Calculated properties

DFT-PBEsol run on ordered Ba₀.₅Sr₀.₅Zr₀.₅Ti₀.₅O₃ (F-43m) finished: electron effective mass m* = 0.58 m_0